DFT results

optB88-vdW on rev-vdW-DF2 geometries predicts that an ordered monolayer of the amine C4H11N (R-NH2 → RNH2*, R = butyl) on bare (111)-oriented copper surface (molecular coverage 4.55 nm⁻², 1 per periodic cell) (remark: not checked against measurements) has a reaction energy per molecule relative to the uncoated surface and gas-phase molecules (negative = favorable) of -0.97 eV.